First-principles data

formula; space group; system; functional; remark; result
monoclinic CaLa2Ni4Ga2; No. 12; -; LDA; -; density of states within about 0.2 eV of the Fermi level 0.649 states/eV per atom
Co3Pt4Cu; P4/mmm; (110) surface, 3.8 Å film; HSE06; doubtful: the cells may be in different spin or electronic states, so their differences needn't come from the stated change; "density of states within about 0.2 eV of the Fermi level 0.327 states/eV per atom; spin polarisation near the Fermi level -41.49 %; largest spin moment on one atom 2.619 μB"
Ta3WMo2; Cmmm; -; PBEsol; -; "density of states within about 0.2 eV of the Fermi level 0.710 states/eV per atom; shear modulus (Hill average) 84.49 GPa; Young's modulus (Hill average) 227.7 GPa; Poisson's ratio (Hill average) 0.347; longitudinal speed of sound in a polycrystal 4.829 km/s; transverse speed of sound in a polycrystal 2.334 km/s"
tetragonal BaRh2GeP; No. 107; -; HSE06; -; density of states within about 0.2 eV of the Fermi level 0.311 states/eV per atom
Y2PtGa2; C2/m; (010) surface, 6.4 Å film; PBEsol; -; density of states within about 0.2 eV of the Fermi level 0.922 states/eV per atom
ScZr5Rh6; Cmmm; (010) surface, 6.9 Å film; PBEsol; -; density of states within about 0.2 eV of the Fermi level 0.677 states/eV per atom
Sc2TeSe; R-3m; -; r2SCAN+D3(BJ); -; "density of states within about 0.2 eV of the Fermi level 0.560 states/eV per atom; mean Fermi velocity 3.291 10⁵ m/s"
CaYO4; Cm; -; PBEsol; -; "density of states within about 0.2 eV of the Fermi level 0.857 states/eV per atom; shear modulus (Hill average) 30.85 GPa; Young's modulus (Hill average) 82.77 GPa; Poisson's ratio (Hill average) 0.341; longitudinal speed of sound in a polycrystal 5.642 km/s; transverse speed of sound in a polycrystal 2.769 km/s"
tetragonal V2PtSi2; No. 127; (100) surface plane, 6.2-Å-thick slab; HSE06; -; density of states within about 0.2 eV of the Fermi level 0.344 states/eV per atom
Sc3CoIn; P63/mmc; (10-10) surface, 17.7 Å film; HSE06; -; density of states within about 0.2 eV of the Fermi level 0.514 states/eV per atom
tetragonal YFe2Ge2; No. 139; (100) surface plane, 7.9-Å-thick slab; optB88-vdW; -; "density of states within about 0.2 eV of the Fermi level 0.724 states/eV per atom; spin polarisation near the Fermi level -17.69 %; largest spin moment on one atom 1.866 μB"
Mn3Ga; -; (10-10) film, roughly 9 Å in thickness, outermost Ga sites occupied by Al; r2SCAN; doubtful; "density of states within about 0.2 eV of the Fermi level 0.565 states/eV per atom; spin polarisation near the Fermi level -10.96 %; largest spin moment on one atom 3.166 μB"
hexagonal La2Zn3Al6; No. 189; (10-10) surface plane, 13.4-Å-thick slab; r2SCAN+SOC; -; density of states within about 0.2 eV of the Fermi level 0.481 states/eV per atom
rhombohedral PtNi2Cu3; No. 166; (0001) surface plane, 6.3-Å-thick slab; r2SCAN+rVV10; -; "density of states within about 0.2 eV of the Fermi level 0.575 states/eV per atom; largest spin moment on one atom 0.846 μB"
orthorhombic BaInAs; No. 62; (100) surface plane, 7.8-Å-thick slab; LDA; doubtful; density of states within about 0.2 eV of the Fermi level 0.401 states/eV per atom
tetragonal Nb4RhPt3; No. 123; (110) surface plane, 7.9-Å-thick slab; HSE06; -; density of states within about 0.2 eV of the Fermi level 0.820 states/eV per atom